a TiNbMo2(010) slab [Imm2] (8.8 Å thin film) was studied in r2SCAN+rVV10 (remark: doubtful: it includes the strain energy of another functional's geometry), where its surface energy γ equals 2.8 J/m².

The (11-20) surface of Pb2SSe [R-3m] (4.2 Å film) was studied in WC (remark: doubtful: it includes the strain energy of another functional's geometry), where its surface energy γ equals 0.3 J/m².

a CsCl-type RuTi(110) slab (6.5 Å thin film) was studied in DFT (PBEsol), where its surface energy γ equals 2.8 J/m².

Within DFT (PBE), a LaCuGe(11-20) slab [P6_3/mmc] (8.6 Å thin film) (remark: doubtful: it includes the strain energy of another functional's geometry) is found to have a surface energy γ of 1.4 J/m².